Simulation summary

## Al3Ag (Pm-3m, no. 221), (111) surface plane, film 4.7 angstroms in thickness
DFT (PBEsol) results
density of states within about 0.2 eV of the Fermi level: 0.650 states/eV per atom

## Co (Fm-3m, no. 225), (001) surface plane, film 5.2 angstroms in thickness
DFT (PBEsol) results
mean distance to the nearest neighbour: 2.421 Å
distance between the film's outermost nuclei: 3.383 Å
shortest distance between two atoms: 2.421 Å

## Na2Ag3Cl5 (C2/m, no. 12), (010) surface plane, film 3.9 angstroms in thickness
DFT (PBEsol) results
mean distance to the nearest neighbour: 2.474 Å
distance between the film's outermost nuclei: 2.761 Å
shortest distance between two atoms: 2.388 Å

## LaRhGe3 (I4mm), (100) surface, 6.6 Å film
DFT-LDA results
density of states within about 0.2 eV of the Fermi level: 0.380 states/eV per atom

## Al2SbAs (P-4m2), Hg substituting for Al, 5% Hg
DFT (PBEsol) results
lattice constant a: 4.183 Å
lattice constant c: 5.979 Å
mean distance from the doped site to its 4 nearest neighbours: 2.691 Å
change in volume per atom: 0.578 %

## BPS4 (I222, no. 23), neutral P-on-S antisite, biaxially strained by +2.4% in the (001) plane, supercell of 36 atoms, pure-element chemical potentials
MACE-MPA-0+D3(BJ) (machine-learned potential) results
formation energy: 1.6 eV

## CuO (F-43m, no. 216), O-site N, N doping level: 25%
r2SCAN meta-GGA results
density of states within about 0.4 eV of the Fermi level: 0.752 states/eV per atom

## Na3AgI4 (P-43m, no. 215)
PET-OMat-S (machine-learned potential) results
shear modulus (Hill average): 2.14 GPa
Young's modulus (Hill average): 6.10 GPa
highest zone-centre vibration of the computed cell: 151.9 cm⁻¹
energy of mixing from AgI and NaI in the F-43m structure: 3.644 meV/atom

## Zr3NbC4 (R-3m, no. 166), (11-20) surface plane, film 6.6 angstroms in thickness
DFT (PBE) results
work function: 3.2 eV

## Li3Ga2 (R-3m, no. 166), (0001) surface plane, film 13.8 angstroms in thickness
DFT (PBEsol) results
surface energy: 1.9 J/m2

## HgZnSeTe (R3m, no. 160), Hg-site In, 1-in-7 replacement
PW91 results
calculated gap between filled and empty levels: 0.000 eV

## NbWSi4 (C2/m, no. 12), (100) surface plane, film 8.0 angstroms in thickness
DFT (PBE) results
surface energy: 2.0 J/m2

## NaLiNb2O6 (R3, no. 146)
r2SCAN meta-GGA results
volume: 12 Å³/atom

## BiSb5Te9 (Cm, no. 8), ultrathin sheet, 2L
DFT-LDA results
ionization energy: 5.1 eV

## GeSi5 (P-3m1, no. 164), Ge-site C, 1-in-6 replacement
DFT (PBE) results
lattice constant a: 3.855 Å
lattice constant c: 18.86 Å
mean distance from the doped site to its 4 nearest neighbours: 2.011 Å
change in volume per atom: -3.762 %

## GeSi4C (P3m1, no. 156), (11-20) surface plane, film 3.6 angstroms in thickness
DFT (PBE) results
ionization energy: 5.0 eV